Simulation summary

- vanadium oxide (VO2) (space group Pca21), (010) surface plane, terminated by O over V, O and O, from the bulk band edges: r2SCAN+U ionization potential 6.49 eV
- MnInF3 (space group P-1), (001) surface, ending in In over F, from the bulk band edges: HSE06 ionization potential 4.65 eV
- magnesium cadmium telluride (Mg2CdTe3) (space group Cc), (101) surface plane, terminated by Mg2CdTe3 over Mg2CdTe3, from the bulk band edges: r2SCAN+rVV10 ionization potential 5.95 eV
- (100) Ba3Sc2O5F2 surface (space group I4/mmm), terminated by Ba3Sc2O5F2 over Ba3Sc2O5F2, from the bulk band edges: HSE06 ionization potential 4.84 eV
- (11-20) HgGa4As4S surface (space group R3m), terminated by HgGa4As4S over HgGa4As4S, from the bulk band edges: HSE06 ionization potential 5.43 eV
- magnesium mercury cadmium selenide (Mg2HgCdSe4) (space group I-42m), (110) surface plane, terminated by HgCdSe2 over Mg2Se2, from the bulk band edges: HSE06 ionization potential 6.63 eV
- rubidium thulium sulfide (RbTmS2) (space group R-3m), (10-14) surface plane, terminated by S over RbTm, from the bulk band edges: r2SCAN+rVV10 (remark: 4f levels left out) ionization potential 4.85 eV
- (101) DyAsTe surface (space group Pnma), terminated by DyTe over Te, from the bulk band edges: HSE06 (remark: 4f levels left out) ionization potential 4.31 eV
- copper gallium aluminum telluride (Cu2GaAlTe4) (space group I-4), (001) surface plane, terminated by Cu (out of CuGa) over 2 Te, from the bulk band edges: r2SCAN+rVV10 ionization potential 5.67 eV
- copper cadmium vanadium oxide (CuCdVO4) (space group Cmcm), (010) surface plane, terminated by 2 O over Cu, from the bulk band edges: r2SCAN ionization potential 5.61 eV
- MgZnSe2 (space group R3m), (01-18) surface, ending in MgZnSe2 over MgZnSe2, from the bulk band edges: HSE06 ionization potential 6.57 eV
- Li2Ag4P6O18·2H2O (space group P-1), (101) surface, ending in H over half a plane of O, Li, AgH, O and O, from the bulk band edges: r2SCAN ionization potential 5.45 eV
- (010) CaH2P2O7 surface (space group C2/c), terminated by 2 H over 2 O and 2 O, from the bulk band edges: HSE06 ionization potential 9.30 eV
- strontium tantalum molybdenum oxide (Sr2TaMoO6) (space group I4/m), (001) surface plane, terminated by TaMoO4 over Sr2O2, from the bulk band edges: HSE06 ionization potential 3.74 eV
- (001) SeS surface (space group P1), terminated by half a layer of Se over S, Se and Se, from the bulk band edges: r2SCAN+rVV10 ionization potential 5.30 eV
- (11-1) Zn2Ge2AsP3 surface (space group C2), terminated by ZnGeP2 over ZnGeAsP, from the bulk band edges: HSE06 ionization potential 5.62 eV
- (102) Ag2InBSe4 surface (space group I-4), terminated by Se over Ag2InBSe2, from the bulk band edges: r2SCAN ionization potential 5.59 eV
- (010) KSbS2 surface (space group C2/c), terminated by K over Sb, from the bulk band edges: r2SCAN+rVV10 ionization potential 4.20 eV
- (001) ordered Mg0.5Cd0.5S surface (space group P-4m2), terminated by half a layer of Cd over S and Cd, from the bulk band edges: r2SCAN ionization potential 6.00 eV
- PbS (space group Pnma), (011) surface, ending in S over Pb, from the bulk band edges: r2SCAN+rVV10 ionization potential 4.93 eV [expt.: PbS (Fm-3m): ionisation energy = 5 eV (photoemission threshold)]
- Y6IrO12 (space group R-3), (11-20) surface, ending in Y over O, from the bulk band edges: HSE06 ionization potential 4.97 eV
- (100) C14H14MnN10 surface (space group P21/c), terminated by H (out of HN) over C, N, H, C, C, H, H, C, C, H, C, C, H, H, N, N, H, H, C, C, H, C, C, H, H, C, C, H, N, C, N, N, HN and Mn, from the bulk band edges: HSE06 ionization potential 5.29 eV
- (011) Na2CaP2O7 surface (space group P-1), terminated by Ca over 2 O, from the bulk band edges: HSE06 ionization potential 6.57 eV
- (110) orthorhombic Cu2CdGeS4 surface, terminated by CdS over CuS, from the bulk band edges: r2SCAN ionization potential 4.88 eV
- La3AgSiS7 (space group P63), (10-11) surface, ending in S over half a plane of S, Ag, La (out of LaS) and La2S2, from the bulk band edges: HSE06 ionization potential 6.16 eV
- beta′-MoO3 (space group P21/c), (010) surface, ending in 2 O over Mo2O3, from the bulk band edges: r2SCAN ionization potential 8.02 eV [expt.: MoO3 (Pnma): ionisation energy = 9.5 eV]
- (001) SrCo2(AsO4)2 surface (space group P-1), terminated by Sr over 2 O, from the bulk band edges: r2SCAN+U ionization potential 4.94 eV
- FeMo2S4 (space group C2/c), (10-1) surface, ending in 2 S over S, from the bulk band edges: r2SCAN ionization potential 4.81 eV
- tungsten molybdenum oxide (WMo2O6) (space group P42/mnm), (001) surface plane, terminated by Mo over 2 O, from the bulk band edges: HSE06 ionization potential 3.52 eV
- copper cadmium indium sulfide (CuCd2InS4) (space group I-42m), (110) surface plane, terminated by CuInS2 over S, from the bulk band edges: HSE06 ionization potential 6.01 eV
- lead selenide (Pb2Se5) (space group P1), (100) surface plane, terminated by Se over Pb, from the bulk band edges: r2SCAN+rVV10 ionization potential 4.46 eV
- Ni3Mo2O8(TeO3) (space group C2/m), (110) surface plane, terminated by O over Ni, O (out of MoO2), MoO (out of MoO2), O and O, from the bulk band edges: HSE06 ionization potential 7.33 eV